Simulation summary

Cu₃BiTe₄ (C2/m); r2SCAN; mean distance between the copper site and the 6 closest atoms 2.905 Å
CuIn₂Cl₄ (C2/m); r2SCAN+rVV10; mean distance between the copper site and the 6 closest atoms 2.671 Å